Calculated properties

LDA gives the (1 0 0) surface of ZrTiGeSi3 in C2 (8.6 Å slab) a surface energy σ of 1.80 J m-2.
GGA-PBE gives the (10-10) surface of wurtzite InSb (12.2 Å slab) a mean NN distance of 2.844 Å, a slab thickness between the outermost nuclei of 10.12 Å and a shortest interatomic distance of 2.792 Å.
GGA-PBE predicts that the (11-20) surface of NaNbSeS in P-6m2 (8.5 Å slab) has an EA of 3.25 eV.
r²SCAN predicts that Na3LiTa4O12 in R32 has a LiTaO3–NaTaO3 mixing energy (R-3c endmembers as reference) of 13.08 meV per atom.